DFT results

Within r²SCAN on HSE06 geometries, the complex formed by a gallium vacancy and a tin-on-gallium substitution in β-Ga₂O₃ (charge -1, spin 1/2, on the Ga site with 4 O at a mean 1.84 Å and the Ga site with 4 O at a mean 1.84 Å, about Cs symmetry, nucleus: O with 2 Ga at 1.98 to 1.99 Å, with the most spin) (remark: this charge is never the stable one) is found to have a quadrupole coupling eQVzz/h of ¹⁷O of -14.0 MHz and a net spin on the atom (in its Voronoi cell) of 0.896 electrons. The complex formed by an oxygen vacancy and a silicon-on-hafnium substitution in ZrHfO₄ (Pc) (polar orthorhombic phase, Hf and Zr in alternate (001) planes, charge -1, spin 1/2, on the O site with 2 Hf and 1 Zr at a mean 2.11 Å, about C1 symmetry, nucleus: O with 1 Si at 1.73 Å, 1 Hf at 2.09 Å and 1 Zr at 2.28 Å, 1.73 Å from the atom with the most spin) was studied in r²SCAN on HSE06 geometries (remark: the sign means little, as η is near 1), where its quadrupole coupling eQVzz/h of ¹⁷O equals -2.83 MHz. Within r²SCAN on HSE06 geometries, a rhodium-on-aluminum substitution in sapphire (Al₂O₃) (charge -3, spin 1/2, about C1 symmetry, nucleus: O with 3 Al at 1.77 to 1.87 Å and 1 Rh at 2.06 Å, 2.06 Å from the atom with the most spin) (remark: this charge is never the stable one) is found to have a quadrupole coupling eQVzz/h of ¹⁷O of -1.68 MHz and a net spin on the atom (in its Voronoi cell) of 0.027 electrons. Within r²SCAN on HSE06 geometries, the complex formed by a zinc vacancy and a sulfur-on-oxygen substitution in B4 ZnO (charge -1, spin 1/2, about Cs symmetry, nucleus: O with 3 Zn at 1.89 to 1.90 Å, 3.01 Å from the atom with the most spin, mean of 2 alike) (remark: this charge is never the stable one) is found to have a quadrupole coupling eQVzz/h of ¹⁷O of 2.54 MHz and a net spin on the atom (in its Voronoi cell) of 0.107 electrons. Within r²SCAN on HSE06 geometries, the complex formed by a magnesium-on-hafnium substitution and a fluorine-on-oxygen substitution in monoclinic HfO₂ (P2₁/c) (charge 0, spin 1/2, on the O site with 3 Hf at a mean 2.08 Å, about C1 symmetry, nucleus: O with 1 Mg at 2.17 Å and 2 Hf at 2.17 to 2.23 Å, with the most spin) (remark: this charge is never the stable one) is found to have a quadrupole coupling eQVzz/h of ¹⁷O of -13.3 MHz and a net spin on the atom (in its Voronoi cell) of 0.770 electrons. Within r²SCAN on HSE06 geometries, a palladium-on-zirconium substitution in monoclinic ZrO₂ (charge -1, spin 1/2, about C1 symmetry, nucleus: O with 1 Pd at 2.14 Å and 3 Zr at 2.16 to 2.27 Å, 2.14 Å from the atom with the most spin) is found to have a quadrupole coupling eQVzz/h of ¹⁷O of -3.63 MHz and a net spin on the atom (in its Voronoi cell) of 0.013 electrons. Within HSE06 hybrid DFT, the complex formed by a lithium interstitial defect and a tin-on-silicon substitution in low quartz (SiO₂) (charge 0, spin 1/2, about C1 symmetry, nucleus: O with 1 Si at 1.60 Å, 1 Li at 1.83 Å and 1 Sn at 2.11 Å, 2.11 Å from the atom with the most spin) (remark: the sign means little, as η is near 1) is found to have a quadrupole coupling eQVzz/h of ¹⁷O of 3.20 MHz and a field-gradient asymmetry η of 0.97. Within PBEsol on HSE06 geometries, a calcium-on-yttrium substitution in cubic Y₂O₃ (Ia3̄) (charge 0, spin 1/2, on the Y site with 6 O at a mean 2.28 Å, about C1 symmetry, nucleus: O with 4 Y at 2.25 to 2.33 Å, 2.84 Å from the atom with the most spin) (remark: a lower, rearranged state exists; the sign means little, as η is near 1) is found to have a quadrupole coupling eQVzz/h of ¹⁷O of 1.02 MHz. The complex formed by a titanium-on-hafnium substitution and a phosphorus-on-silicon substitution in HfSiO₄ (I4₁/amd) (charge -3, spin 1, about C1 symmetry, nucleus: O with 1 P at 1.56 Å and 1 Hf at 2.05 Å, 2.83 Å from the atom with the most spin) was studied in r²SCAN on HSE06 geometries, where its quadrupole coupling eQVzz/h of ¹⁷O equals -5.71 MHz and its net spin on the atom (in its Voronoi cell) equals 0.036 electrons. The complex formed by a zirconium-on-aluminum substitution and an oxygen-on-nitrogen substitution in wurtzite AlN (charge -1, spin 1/2, about Cs symmetry, nucleus: O with 3 Al at 1.78 to 1.96 Å and 1 Zr at 2.11 Å, part of the defect, 2.11 Å from the atom with the most spin) was studied in r²SCAN on HSE06 geometries (remark: the sign means little, as η is near 1), where its quadrupole coupling eQVzz/h of ¹⁷O equals -2.46 MHz. Within DD-PBE0 on HSE06 geometries, an iron-on-magnesium substitution in periclase (MgO) (charge -1, spin 3/2, about D2h symmetry, nucleus: O with 5 Mg at 2.00 to 2.08 Å and 1 Fe at 2.23 Å, 2.23 Å from the atom with the most spin, mean of 4 alike) (remark: the sign means little, as η is near 1) is found to have a quadrupole coupling eQVzz/h of ¹⁷O of -0.23 MHz. F on O's site next to La on Zr's site in ZrSiO4 (I41/amd) (charge +1, spin 1/2, about C1 symmetry, nucleus: O with 1 Si at 1.66 Å and 2 Zr at 2.21 to 2.30 Å, 2.26 Å from the atom with the most spin) was studied in HSE06 hybrid DFT (remark: the defect's images may have set the spin's place; the sign means little, as η is near 1), where its quadrupole coupling eQVzz/h of ¹⁷O equals 4.23 MHz and its field-gradient asymmetry η equals 0.95. C on N's site next to N on O's site in Si2N2O (Cmc21) (charge +1, spin 1/2, about C1 symmetry, nucleus: O with 2 Si at 1.61 to 1.62 Å, 4.95 Å from the atom with the most spin) was studied in r²SCAN on HSE06 geometries, where its quadrupole coupling eQVzz/h of ¹⁷O equals -5.05 MHz and its net spin on the atom (in its Voronoi cell) equals 0.001 electrons. Within r²SCAN on HSE06 geometries, F on O's site next to Y on Ti's site in anatase TiO2 (I41/amd) (charge +1, spin 1/2, about C2v symmetry, nucleus: O with 3 Ti at 1.92 to 1.99 Å, 2.69 Å from the atom with the most spin, mean of 4 alike) (remark: a lower, rearranged state exists; the sign means little, as η is near 1) is found to have a quadrupole coupling eQVzz/h of ¹⁷O of 1.06 MHz. A copper-on-lanthanum substitution in hexagonal La₂O₃ (P3̄m1) (charge +1, spin 1/2, about C1 symmetry, nucleus: O with 5 La at 2.68 to 2.81 Å and 2 O at 2.92 to 2.98 Å, with the most spin) was studied in r²SCAN on HSE06 geometries (remark: a lower, rearranged state exists), where its quadrupole coupling eQVzz/h of ¹⁷O equals -14.1 MHz and its net spin on the atom (in its Voronoi cell) equals 0.792 electrons.